Computed values

Task: estimate the DFT-r2SCAN result for intermetallic MgAu$_2$Zn in I$\bar{4}$m2, no. 119.
Answer: plasma frequency ω$_p$ 6.86 eV, rms electron group velocity at E$_F$ 12.5 ×10⁵ m/s, ρ$_0$ × λ 13.5 ×10⁻¹⁶ Ω m², plasma frequency along the direction where it is lowest 5.53 eV, ω$_p$,max 7.43 eV and product of bulk resistivity and mean free path (ρ$_{0λ}$) along the optimal axis 12.0 ×10⁻¹⁶ Ω m²

Q: What does DFT-r2SCAN give for intermetallic Sc$_2$PtCu in Fm$\bar{3}$m, no. 225?
A: The R(450 nm) is 22 %, the R(550 nm) is 35 %, the R(633 nm) is 49 % and the R(650 nm) is 53 %.

Q: What does DFT-r2SCAN give for intermetallic ScRuAuZn in Pmmm, no. 47?
A: The elastic tensor component C$_{44}$ is 91.2 GPa, the elastic tensor component C$_{55}$ is 91.3 GPa and the elastic tensor component C$_{66}$ is 63.2 GPa.

Task: estimate the r2SCAN shifted to the HSE06 gap + SOC result for Na2MgHfTe4 in P2/m.
Answer: long-wavelength refractive index 3.03, high-frequency dielectric constant ε$_∞$ 9.16, 589 nm refractive index 3.67, zero-frequency electronic birefringence Δn(0) 0.688, birefringence Δn at 589 nm 0.940 and absorption threshold for vertical transitions at α = 1 μm⁻¹ 0.65 eV